formula, space group, method, remark, result
MgCd2Zn5S8, P3m1, SCAN0, -, theoretical band gap 3.8 eV
Pd2AuIn4, C2/m, MACE-MPA-0 (machine-learned potential), without LO-TO splitting, ω_max(Γ) 147 1/cm
InGa2AlAs4, R3m, HSE06 hybrid DFT, -, "theoretical direct gap Eg,dir 0.880 eV"
SnCGeSi5, Pmm2, HISS, -, atomic volume 19 A^3/atom